Simulation summary

According to r²SCAN on HSE06 geometries, a complex of substitutional yttrium on the zirconium site and substitutional carbon on the oxygen site in baddeleyite (ZrO₂) (charge 0, spin 1/2, on the O site with 3 Zr at a mean 2.09 Å, about C1 symmetry, nucleus: Zr with 7 O at 2.07 to 2.26 Å, 3.12 Å from the atom with the most spin) has a CQ(⁹¹Zr) of -39.4 MHz and a N↑ − N↓ in the atom's Voronoi cell of 0.009 electrons.